Computed values

1. clean (0001) facet of Ru, (1,3-cyclohexadiene)(p-cymene)ruthenium adsorbed on a full inhibitor layer of bis(dimethylamino)dimethylsilane (bound by SiMe2(NMe2)2 → SiC6H17N2* + ½ H2; 1.9 per nm²), 1.57 nm² supercell: r2SCAN+rVV10 (remark: not checked against measurements) molecular E_ads, negative for exothermic adsorption -0.78 eV
2. a-InZnO (In:Zn = 1:3), O atom (bonded to 1 In and 3 Zn; 2.87 Å from the defect) at an O vacancy (charge 0; the missing O was bonded to 1 In and 3 Zn; nearest metals In at 1.7 Å, Zn at 1.8 Å, Zn at 1.9 Å, Zn at 2.3 Å and Zn at 3.4 Å): DFT (r2SCAN) (remark: not checked against measurements; a learned potential made the glass; with the core hole its sign may differ) initial-state oxygen 1s core-electron binding energy minus its mean value in the film without defects 0.01 eV, initial-state ΔBE(O 1s) vs. the same atom without the defect -0.10 eV
3. GeCl4/anatase-TiO2(101), clean surface, undissociated, 0.86 molecules/nm²: r2SCAN+rVV10 (remark: at best metastable, as a reacted form is lower in r2SCAN+rVV10) shortest bond from adsorbate Cl to surface Ti 2.97 Å, largest change in germanium-chlorine bond length on adsorption 0.022 Å
4. aminated monoclinic HfO2(001), with 3.8 bridging NH2 and 3.8 bridging OH per nm², C atom (in C6H18HfN3; bonded to 3 H and N; one of 6 alike) of the adsorbed product of the step N-H* + Hf(NMe2)4 → N-Hf(NMe2)3* + HNMe2, coverage 0.95 per nm²: r2SCAN ΔSCF on r2SCAN+rVV10 geometries (remark: its lab check passed, but had no case like this; the surface is metastable, as it has a lower form; the product may have lower forms) BE(C 1s) relative to E_vac of the surface prior to adsorption (single-line experimental calibration) 289.75 eV
5. surface reaction SiN_ads → N_ads + Si_ads on the mixed Co–Si termination of CoSi(100): RPBE//rev-vdW-DF2 (remark: not checked against measurements) ΔE_rxn (species adsorbed separately) 0.48 eV
6. Ge in Fd-3m, Sn on Ge's site at the 90° Shockley partial, Burgers vector 1/6⟨112⟩, line along ⟨110⟩, glide plane (111), core structure: glide set, with the single-period reconstruction, one defect per 16.1 Å of line: HSE06 on r2SCAN geometries (remark: the same calculation in r2SCAN missed its lab check in Si; an electronic state is unsure) segregation energy to the dislocation with E_F at VBM + 0.04 eV, sign chosen so that positive means attraction 0.35 eV, segregation energy to the dislocation with E_F at VBM + 0.61 eV, sign chosen so that positive means attraction 0.35 eV
7. two-atom system of uncharged S and Se in free space, lab energies for Se on stationary S, classical scattering off the repulsive wall of the lowest electronic state found: scalar-relativistic r2SCAN (remark: not checked against measurements) nuclear stopping cross-section S_n(E) at E = 346 eV 520 eV Å², nuclear stopping cross-section S_n(E) at E = 1039 eV 907 eV Å², nuclear stopping cross-section S_n(E) at E = 3463 eV 1500 eV Å², nuclear stopping cross-section S_n(E) at E = 10390 eV 2130 eV Å²
8. clean (111) facet of Cu, reaction CH3O3S* + H2 → MeSO3H + H* at a full inhibitor layer of methanesulfonic acid (bound by MeSO3H → CH3SO3* + ½ H2; 5.4 per nm²), 1.48 nm² supercell: r2SCAN+rVV10 (remark: this method missed its lab check on layers' densities and losses) activation barrier from the adsorbed state 0.62 eV, saddle-point energy relative to the isolated reactants 0.61 eV, ΔE_rxn (separated reactants → adsorbed products) -0.34 eV, overall reaction energy, separated reactants to separated products 0.74 eV, desorption energy E_des of the gas-phase product 1.08 eV
9. clean Si(100) p(2×2) with asymmetric dimers, etch step (*Si)2(*SiF)SiF → the surface without it + SiF2(g) (SiF2 leaving, with its neighbour's F; once the site has reacted with 1 F2), 1.18 nm² surface cell: RPBE//r2SCAN+rVV10 (remark: not checked against measurements; for the first to leave a perfect terrace; it's only for a move to another site; its electronic state is in doubt; other bonds change too) ΔE_rxn before desorption of the products 2.84 eV
10. F-decorated asymmetric Σ75 (3 -4 0)/(2 -11 10) grain boundary (52.2°) in bcc Mo, lowest configuration found in the search, areal density 1.34 solute atoms/nm²: PBEsol + Landauer transport (remark: the same calculation in r2SCAN missed its lab check on pure metals' clean boundaries) increase in resistance-area product over the clean boundary 0.078 fΩ m², AR 0.984 fΩ m², mean electron reflection probability for incidence from the (3 -4 0) grain 54.8 %, mean electron reflection probability for incidence from the (2 -11 10) grain 54.1 %, ballistic Landauer conductance per unit area 0.5536 ×10¹⁵ S/m²
11. N_O in amorphous In-Ga-Zn-O (In:Ga:Zn = 1:3:2), in place of an O atom that had three Ga neighbors at 1.87, 1.87 and 1.88 Å, Fermi level at the bottom of the conduction band, with 1/2 N2 and 1/2 O2 as references: hybrid DFT (HSE06) (remark: a learned potential made the glass; not checked against measurements, and a related check on crystals missed; one site in one model) defect formation energy E^f[X^q] for q = +1 6.32 eV, defect formation energy E^f[X^q] for q = -1 3.45 eV
12. CH3-terminated amorphous SiO2 (4.1 Si-CH3 nm⁻²), Cl atom (bonded to Si of the surface) of reacted SiCl4 (split into Cl3Si (on O) and Cl (on Si)), surface coverage 0.69 nm⁻²: HSE06 ΔSCF on r2SCAN+rVV10 geometries (remark: not checked against measurements; one small patch, and a learned potential made the glass; other products may be lower) Cl 2p3/2 BE shift (reference: Cl attached to Si in SiCl4 vapor) -1.52 eV
13. low-density non-crystalline InGaZnO4 (mass density 4.75 g/cm³), Ga atom (bonded to 4 O at 1.82 to 1.87 Å) (the higher in coupling of 2 such), undefected host, quenched structure no. 5: LAK on r2SCAN geometries (remark: such values missed their lab check; a learned potential made the glass) ⁷¹Ga NMR quadrupolar coupling parameter C_Q -5.2 MHz
14. a free-standing (010) film of 7 cation layers cut from θ (C2/m) Al2O3, indexed on a 11.8 × 2.9 × 5.6 Å cell, bare: one-shot HSE06 on r2SCAN+rVV10 orbitals and geometries (remark: not checked against measurements) energy of the crystal that it was cut from relative to the bulk α (corundum, R-3c) phase 45.1 meV per cation
15. wurtzite Al0.75Sc0.25N containing 8.33 at.% yttrium relative to total cations, (0001)-oriented film at +3% biaxial strain, single Al32Sc12Y4N48 special quasirandom structure: r2SCAN+rVV10 mean Bader net atomic charge on aluminum 2.49 e, mean Bader net atomic charge on yttrium 1.98 e, mean Bader net atomic charge on scandium 1.90 e, mean Bader net atomic charge on nitrogen -2.30 e
16. a single Nb adatom on monolayer WSe2, unreacted with the surface: rev-vdW-DF2 (remark: the same calculation in r2SCAN+rVV10 missed its lab check; the program warned about an electronic state) single-atom adsorption strength relative to the gas-phase atom (higher = more strongly bound) 1.99 eV
17. a single Ni adatom on Ir(111): RPBE (remark: the same calculation in r2SCAN+rVV10 missed its lab check on barriers; functionals disagree on its spin) hopping diffusion barrier E_hop along the lowest-barrier direction 0.198 eV
18. amorphous phase of In-Ga-Zn-O with 5:1:6 cation stoichiometry, O atom (bonded to 3 Zn at 1.90 to 1.98 Å), undefected host, quenched structure no. 3: LAK on r2SCAN geometries (remark: such values missed their lab check; a learned potential made the glass) C_Q(¹⁷O) 2.51 MHz
19. transition state of the gas-phase ligand exchange Mo(CH2CHCH2)Cp(CO)2 + BH3 → MoHCp(CO)2 + BH2CH2CHCH2, step 1 of 2 along the singlet reaction coordinate: ωB97X-D3(BJ) Mo–C separation for the bond that undergoes scission in the reaction 2.23 Å, bond order (Mayer) of the Mo–C bond broken on going from reactants to products 1.52, B–H separation for the bond that undergoes scission in the reaction 1.21 Å, bond order (Mayer) of the B–H bond broken on going from reactants to products 0.84, Mo–H distance (bond formed in the reaction) 2.59 Å, Mayer bond index of the Mo-H bond that the reaction creates 0.12
20. scission of the Si-N bond of Si(NH2)3-NHSi(NH2)3 (a Si3N4 model cluster) by HF2⁻ in aqueous solution, 3 extra explicit H2O, [etchant] = 1 M, associative pathway: ωB97M-V/SMD//B3LYP-D4 (remark: this method missed its lab check; in ωB97M-V/SMD it lies below a neighboring minimum, so is no barrier from that side) relative free energy of the second transition structure (H transfer) at 25 °C, with the sum of the isolated reactants set to zero 22.3 kJ mol⁻¹
21. gas-phase dissociative ionization e⁻ + LaCl3(NCMe) → LaCl2(NCMe) + Cl⁺ + 2 e⁻, NCMe: acetonitrile: PBE0-D3(BJ)//ωB97X-D3(BJ) (remark: not checked against measurements) thermodynamic threshold (T = 0 K) 17.88 eV
22. first intermediate in the aqueous cleavage of the Si-Si bond of Si(SiH3)(NH2)(OH)-SiH3 (a cluster model of silicon with nitrogen) by OH⁻, 3 further explicit waters, etchant at 1 mol/L, associative path; at this point: adduct: ωB97M-V/SMD//B3LYP-D4 Wiberg bond order (WBO) of the silicon–silicon bond to the leaving group 0.74, IAO-derived charge of the silicon center 1.18 e, IAO charge on the leaving Si 0.13 e
23. antipolar orthorhombic (Pbca) ZrO2 with Al on 6.25% of the cation sites, Ge on 3.12% of the cation sites and compensating vacancies on 1.56% of the O sites, stress-free, one quasi-random Zr29Al2GeO63 cell: DFT (LDA) (remark: not checked against measurements) shortest lattice parameter of the pseudocubic cell 4.969 Å, second-longest pseudocubic lattice parameter 4.996 Å, pseudocubic long-axis length 5.171 Å
24. polar o-Hf0.5Zr0.5O2 with 6.25% of the cations replaced by Ti, (111) layer strained biaxially by -3%, random alloy modelled by a single Hf15Zr15Ti2O64 SQS, no domain walls, long axis as 1 and polarization direction as 3, fluorite taken as the nonpolar reference: DFT (r2SCAN) (remark: not checked against measurements) C11 434 GPa, C22 418 GPa, C33 393 GPa, C23 138 GPa, C13 134 GPa, C12 180 GPa
25. amorphous In-Ga-Zn oxide (In:Ga:Zn = 2:1:1), O atom (of those within 4 Å) whose 1s level changes most at an O vacancy holding one H (charge +1): LAK on r2SCAN geometries (remark: such values missed their lab check; a learned potential made the glass; some sites include a lasting rearrangement of the glass) mean abs(C_Q) of ¹⁷O over 20 sites 2.89 MHz, minimum absolute nuclear quadrupole coupling constant C_Q of oxygen-17 among 20 sites 0.56 MHz, largest absolute ¹⁷O quadrupole coupling constant C_Q among 20 sites 5.73 MHz, ¹⁷O NQCC (C_Q) magnitude scatter (1σ, N = 20 sites) 1.33 MHz, size of the quadrupole coupling C_Q of ¹⁷O (mean over the 4 sites where it's bonded to 2 In, 1 Ga and 1 Zn) 2.60 MHz, mean absolute nuclear quadrupole coupling constant C_Q of oxygen-17 across the 3 sites bonded to 2 indium and 2 zinc neighbours 1.39 MHz
26. monoclinic ZrO2 in P21/c, Cu on Zr's site, charge 0, spin 1/2, about C1 symmetry, nucleus: O with 3 Zr at 2.08 to 2.18 Å and 1 O at 2.38 Å, 2.38 Å from the atom with the most spin: r2SCAN on HSE06 geometries (remark: in a test radical the isotropic part was over 25% off the all-electron value) ¹⁷O isotropic hyperfine coupling constant -41.4 MHz, b(¹⁷O) in A∥ = a + 2b -31.7 MHz
27. amorphous Ga2O3, O atom (bonded to 3 Ga; 3.45 Å from the defect) at interstitial H (charge -1; as a hydroxyl; nearest metals Ga at 2.5 Å, Ga at 2.6 Å, Ga at 2.6 Å, Ga at 2.7 Å and Ga at 3.0 Å): DFT (r2SCAN) (remark: such values missed their lab check; a learned potential made the glass; metals trap two of the electrons, and in HSE06 such forms are almost never as stable as charge +1) C_Q(¹⁷O) 6.10 MHz, EFG asymmetry parameter η 0.21
28. a free-standing (10-10) film of 6 cation layers cut from wurtzite (P63mc) GaN, at +2% biaxial strain, bare: r2SCAN+rVV10 (remark: not checked against measurements; the k-mesh can miss a band edge) ionisation energy (mean of both faces) 5.91 eV, E_ea averaged over the two sides 3.88 eV, computed E_g (counting any surface states) 2.0 eV
29. Sn-for-Si substitution at the (110) twin interface in MnP-type NiSi, lowest-energy site, one solute atom per 0.68 nm²: DFT (r2SCAN) distance between the tin solute and its closest nickel neighbor 2.44 Å, distance between the tin solute and its closest silicon neighbor 2.75 Å, Sn solute charge from Bader analysis 0.56 e, Voronoi polyhedral volume of the Sn solute atom 14.3 Å3
30. polar orthorhombic (Pca21) ZrO2 with Y on 6.25% of the cation sites and compensating vacancies on 1.56% of the O sites, (001) film at -2% biaxial strain, one quasi-random Zr30Y2O63 cell, uniform polarization reversal through the tetragonal structure: DFT (r2SCAN) (remark: the same calculation in r2SCAN+rVV10 missed its lab check; real films switch at far lower fields) intrinsic E_c from the steepest slope of the path (forward) 7.6 MV/cm, ideal coercive field from the steepest point of the switching energy profile, backward 5.6 MV/cm
31. clean Si(001)-2x1 with its in-plane lattice constant changed by −1.5%, reaction P (adatom) + Si (top layer) → P (top layer) + Si (adatom) (an adatom's exchange into the top layer), 2.29 nm² surface cell: transition-state theory on HSE06-D3(BJ)//r2SCAN+rVV10 (remark: not checked against measurements; its electronic state is in doubt) log10 of the rate coefficient for crossing the barrier, in s⁻¹, at 400 °C 5.3, log10 of the rate coefficient for crossing the barrier, in s⁻¹, at 600 °C 7.1, log10 of the rate coefficient for crossing the barrier, in s⁻¹, at 800 °C 8.2, log10 of the rate coefficient for crossing the barrier, in s⁻¹, at 1000 °C 9.0
32. AlSb in F-43m, As on Sb's site, neutral: DFT-PBEsol d_As–Al (4 nearest Al) 2.52 Å, force constant k of the As–Al stretch (4 nearest Al atoms) 4.5 eV/Å²